Computed values

Crystal, Space group, Theory, Remark, Energy difference ΔE with respect to the P63mc phase [meV/atom]
zinc-blende SiGe, F-43m, DFT-r2SCAN, doubtful: it includes the strain energy of another functional's geometry, -15.22
trigonal silicon carbide, P3m1, PET-OMat-S (machine-learned potential), -, 0.03
B1 germanium carbide, -, MACE-MPA-0 (machine-learned potential), -, 839.8
cubic zinc(II) sulfide, -, PET-MAD-S 1.6 (machine-learned potential), -, -0.61